Simulation summary

[PBEsol] CaF2 (calcium difluoride) in Fm-3m, No. 225, (311) surface, 9.8-Å-thick slab: ionization energy = 7.5 eV; vs experiment: CaF2 (Fm-3m): ionisation energy = 11.96 eV (printed as work function, Fermi energy plus half the gap)
[vdW-DF-cx] 12H-cadmium diiodide in P-3m1, No. 164, two-dimensional (2D) nanosheet, 2-layer slab: ionization energy = 6.4 eV
[HSE06] InAgMgSe3(010) in Cm, No. 8, 8.5-Å-thick slab: ionization energy = 6.4 eV
[vdW-DF2] SnPbTe2(11-20) in R3m, No. 160, 6.6-Å-thick slab: ionization energy = 4.8 eV
[rev-vdW-DF2] NbO2I in Pnma, sheet, 2 layers: ionization energy = 5.8 eV
[PBEsol] CsSnF2Br in Cm, (010) surface, 3.6 Å film: ionization energy = 5.6 eV
[r2SCAN] CdHgTe2 in Pnma, (001) surface, 12.0 Å film: ionization energy = 4.9 eV
[HSE12] PdTeI(001) in P4_2/mmc, No. 131, 11.2-Å-thick slab: ionization energy = 6.0 eV